First-principles data

1. diamond cubic elemental silicon (Fd-3m), substitutional Ga paired with a Co interstitial defect (Ga_Si–Co_i), charge 0, spin 1, about C3v symmetry, nucleus: Si with 4 Si at 2.35 to 2.36 Å, 4.49 Å from the atom with the most spin, mean of 6 alike: HSE06 (remark: the isotropic part lacks core polarization) weakest principal silicon-29 hyperfine coupling -4.15 MHz, middle principal silicon-29 HFC value by magnitude -4.35 MHz, largest-magnitude principal value of the ²⁹Si hyperfine tensor -5.64 MHz
2. 3C-SiC (F-43m), Fe on Si's site, 3C polytype, charge -1, spin 5/2, about Td symmetry, nucleus: Si with 4 C at 1.88 to 1.89 Å, 4.35 Å from the atom with the most spin, mean of 6 alike: HSE06 (remark: the isotropic part lacks core polarization) weakest principal silicon-29 hyperfine coupling 0.01 MHz, middle principal silicon-29 HFC value by magnitude 0.02 MHz, largest-magnitude principal value of the ²⁹Si hyperfine tensor -0.53 MHz